Computed values

gas-phase reaction In(dmap) + H2O → In(OH) + Hdmap, dmap: 1-dimethylamino-2-propoxo by CCSD(T)//PBE0-D3(BJ) (remark: not checked against measurements; the saddle lies below the separated products; the reactants first form a complex; the barrier from the reactants' complex may be much higher) -> enthalpy of activation at 298 K (one step, relative to separated reactants) -35.3 kJ mol⁻¹
gas-phase reaction SiH3N(C(CH3)(NCH(CH3)2))(CH(CH3)2) → SiHN(C(CH3)(NCH(CH3)2))(CH(CH3)2) + H2 by RPBE//PBE0-D3(BJ) (remark: the same calculation in ωB97M-V missed its lab check on main-group barriers) -> ΔH‡_298 (single step) 199.6 kJ mol⁻¹
gas-phase reaction V(NtBu)(OiPr)3 → V(NtBu)(OH)(OiPr)2 + propene by PBE0-D3(BJ) (remark: not checked against measurements) -> ΔH^‡(298 K), single step 248.6 kJ mol⁻¹, molar entropy of activation for one step at 298 K and 1 bar 17 J/(mol K)
the gas-phase reaction GeH3Br → GeH2 + HBr by ωB97M-V (remark: not checked against measurements) -> ΔH^‡(298 K), single step 215.4 kJ mol⁻¹, ΔG^‡ for one step at 298 K, 1 bar 211 kJ mol⁻¹, ΔG^‡ for one step at 500 K, 1 bar 208 kJ mol⁻¹, ΔG^‡ for one step at 700 K, 1 bar 205 kJ mol⁻¹, molar entropy of activation for one step at 298 K and 1 bar 15 J/(mol K)
gas-phase reaction TiCp(NMe2)3 → TiCpH(NMe2)2 + MeN=CH2 by ωB97M(2)//PBE0-D3(BJ) (remark: not checked against measurements) -> ΔH^‡(298 K), single step 210.4 kJ mol⁻¹
gas-phase reaction MoOCl4 + NH3 → MoOCl3(NH2) + HCl by ωB97M(2)//ωB97M-V (remark: not checked against measurements; the barrier from the reactants' complex may be much higher) -> enthalpy of activation at 298 K (one step, relative to separated reactants) 62.6 kJ mol⁻¹
gas-phase abstraction MoH2Cp2 + OH → MoHCp2 + H2O by PBE0-D3(BJ)//ωB97X-D3(BJ) (remark: the same calculation in ωB97M-V missed its lab check on activation energies) -> enthalpy of the doublet transition state relative to the separated reactants at 298 K -29.8 kJ mol⁻¹
gas-phase reaction SbH2(nPr) → SbH3 + propene by CCSD(T)//PBE0-D3(BJ) (remark: not checked against measurements) -> ΔH^‡(298 K), single step 235.2 kJ mol⁻¹
the gas-phase reaction MoOF4 + NH3 → MoOF3(NH2) + HF by PBE0-D3(BJ) (remark: not checked against measurements; the barrier from the reactants' complex may be much higher) -> enthalpy of activation at 298 K (one step, relative to separated reactants) 71.4 kJ mol⁻¹, activation entropy at 298 K and 1 bar for a single step, relative to separated reactants -147 J/(mol K)
formation of SiH(CH₃)₂(N(CH₃)₂) and CH₃SiH₂SiH₃ by gas-phase ligand metathesis of Si(CH₃)₃(N(CH₃)₂) with Si₂H₆ by PW6B95-D3(BJ)//ωB97X-D3(BJ) (remark: not checked against measurements) -> activation enthalpy at 298 K relative to the separated reactants on the singlet surface 259.3 kJ mol⁻¹
gas-phase oxidative addition MoCp2 + H2 → MoH2Cp2 by PW6B95-D3(BJ)//ωB97X-D3(BJ) (remark: the same calculation in ωB97M-V missed its lab check on activation energies) -> enthalpic barrier at 298 K from infinitely separated reactants along the triplet reaction path 80.4 kJ mol⁻¹
gas-phase reaction Hf(nPr)(OMe)3 → HfH(OMe)3 + propene by ωB97M(2)//PBE0-D3(BJ) (remark: not checked against measurements) -> ΔH^‡(298 K), single step 140.5 kJ mol⁻¹
gas-phase reaction Mg(NMe2)2 → MgH(NMe2) + MeN=CH2 by ωB97M-V//PBE0-D3(BJ) (remark: not checked against measurements; the saddle lies below the separated products) -> ΔH^‡(298 K), single step 121.6 kJ mol⁻¹, ΔG^‡ for one step at 298 K, 1 bar 120 kJ mol⁻¹, ΔG^‡ for one step at 500 K, 1 bar 118 kJ mol⁻¹, ΔG^‡ for one step at 700 K, 1 bar 117 kJ mol⁻¹
the gas-phase ligand exchange NbF5 + SiH2Cl2 → NbHF4 + SiHCl2F by CCSD(T)//ωB97X-D3(BJ) (remark: not checked against measurements; its basis overbinds saddles with such heavy atoms, so the barrier is probably too low) -> activation enthalpy at 298 K relative to the separated reactants on the singlet surface 60.4 kJ mol⁻¹
gas-phase reaction AlCl2(NiPr2) → AlCl2(NHiPr) + propene by PBE0-D3(BJ) (remark: not checked against measurements) -> ΔH^‡(298 K), single step 280.3 kJ mol⁻¹, molar entropy of activation for one step at 298 K and 1 bar 3 J/(mol K)
the gas-phase abstraction WOF4 + H → WOF3 + HF by PBE0-D3(BJ)//ωB97X-D3(BJ) (remark: the same calculation in ωB97M-V missed its lab check on activation energies; strong spin-orbit coupling is left out) -> enthalpy of the doublet transition state relative to the separated reactants at 298 K 59.6 kJ mol⁻¹
exchange reaction MoO₂F₂(g) + Si₂H₆(g) → MoH(O)₂F(g) + SiH₃SiH₂F(g) by PBE0-D3(BJ)//ωB97X-D3(BJ) (remark: not checked against measurements) -> activation enthalpy at 298 K relative to the separated reactants on the singlet surface 66.5 kJ mol⁻¹
gas-phase reaction AlH2F → AlF + H2 by optB88-vdW//ωB97M-V (remark: the same calculation in ωB97M-V missed its lab check on main-group barriers) -> ΔH‡_298 (single step) 311.9 kJ mol⁻¹
gas-phase protolysis Pt(MeCp)(CH3)3 + N2H4 → Pt(NH2NH)(MeCp)(CH3)2 + CH4 by r2SCAN-D4//ωB97X-D3(BJ) (remark: the same calculation in ωB97M-V missed its lab check on activation energies) -> activation enthalpy at 298 K relative to the separated reactants on the singlet surface 146.3 kJ mol⁻¹
vapor-phase conversion of Co(CO)₂(NO) into CoH(CH₃O)(CO)₂(NO) via CH₃OH oxidative addition by PW6B95-D3(BJ)//ωB97X-D3(BJ) (remark: the same calculation in ωB97M-V missed its lab check on activation energies; spin-contaminated) -> activation enthalpy at 298 K relative to the separated reactants on the singlet surface 140.8 kJ mol⁻¹
gas-phase reaction Ru(EtCp)Et(CO)2 + SiH4 → Ru(EtCp)H(CO)2 + SiH3Et by ωB97M(2)//PBE0-D3(BJ) (remark: not checked against measurements; oxidative addition wasn't searched) -> enthalpy of activation at 298 K (one step, relative to separated reactants) 310.3 kJ mol⁻¹
gas-phase reaction Mo(CO)5 + HOSiH2OSiH2OH → MoH(OSiH2OSiH2OH)(CO)5, second reactant: a molecular model of a pair of neighbouring silanols; surface modeled: silica by PW6B95-D3(BJ)//ωB97X-D3(BJ) (remark: not checked against measurements; a proton relay through the neighboring OH wasn't searched, and can be far lower) -> activation enthalpy at 298 K relative to the separated reactants on the singlet surface 74.4 kJ mol⁻¹
the gas-phase reaction Sb(OMe)3 → SbH(OMe)2 + HCHO by ωB97M-V//PBE0-D3(BJ) (remark: not checked against measurements) -> ΔH^‡(298 K), single step 197.0 kJ mol⁻¹, ΔG^‡ for one step at 298 K, 1 bar 200 kJ mol⁻¹, ΔG^‡ for one step at 500 K, 1 bar 201 kJ mol⁻¹, ΔG^‡ for one step at 700 K, 1 bar 203 kJ mol⁻¹
the gas-phase abstraction SiH2I2 + Cl → SiHI2 + HCl by PBE0-D3(BJ)//ωB97X-D3(BJ) (remark: the same calculation in ωB97M-V missed its lab check on activation energies; a lower saddle may exist) -> enthalpy of the doublet transition state relative to the separated reactants at 298 K -10.2 kJ mol⁻¹